Calculated properties

compound & space group & theory & remark & top optical phonon [cm-1] \\
\hline
NaAgGa$_2$S$_4$ & I$\bar{4}$ & DFT-PBEsol & without LO-TO splitting & 359 \\
HfAs$_2$ & P4/nmm & DFT-PBEsol & without LO-TO splitting & 230 \\
InGa$_5$As$_6$ & P31m & DFT-r2SCAN & without LO-TO splitting & 270 \\
VCo$_3$Ga$_2$ & P4/mmm & SOGGA & without LO-TO splitting & 309 \\